Computed values

At the r2SCAN meta-GGA level, a Ga-on-Al substitution in Pt4Pd3Al (No. 12) (1-in-4 replacement) shows a substitution energy of 1.01 eV.
According to r2SCAN meta-GGA, the (0001) surface of Cr2Mn (P-3m1) (12.2 Å film) (remark: doubtful) has a mean density of states in a window of roughly ±0.2 eV centred on EF of 1.150 states/eV per atom.
According to r2SCAN meta-GGA, the (010) facet of PbSnS2 (No. 59) (thickness t = 5.8 Å) has an IP of 4.42 eV.
At the HSE06 hybrid DFT level, Mg2In9Sn (No. 123) shows a mean density of states in a window of roughly ±0.4 eV centred on EF of 0.391 states/eV per atom.
At the r2SCAN+rVV10 level, the (11-20) surface of Si4CGe3 (P3m1) (9.2 Å film) shows an IP of 5.01 eV.
According to r2SCAN-L, the (110) facet of Sc5Ru4Au (No. 123) (thickness t = 4.5 Å) (remark: doubtful: it includes the strain energy of another functional's geometry) has a specific surface energy of 1.73 J/m2.
According to DFT (PBEsol), a Rh-on-Ru substitution in rutile RuO2 (1-in-8 replacement) has a mean density of states in a window of roughly ±0.4 eV centred on EF of 0.607 states/eV per atom.
According to vdW-DF-cx, the (100) surface of BaMg2Si2 (I4/mmm) (9.2 Å film) has a calculated E_gap of 0.00 eV.